DFT results

Q: What does PBEsol give for B substituting for C in SiC (space group I-4m2) (under +1% of biaxial strain in the (001) plane, 1 in 27) (remark: doubtful: the moment doesn't fit the electron count, so bands are partly filled on this k-mesh)?
A: The net magnetic moment of the simulation cell (spin only) is 0.747 μ_B and the maximum local spin moment is 0.114 μ_B.

Q: What does LDA give for a neutral Zn vacancy in Ca2ZnN2 (space group I4/mmm) (25-atom cell) (remark: doubtful: the moment doesn't fit the electron count, so bands are partly filled on this k-mesh)?
A: The net magnetic moment of the simulation cell (spin only) is 1.469 μ_B and the maximum local spin moment is 0.620 μ_B.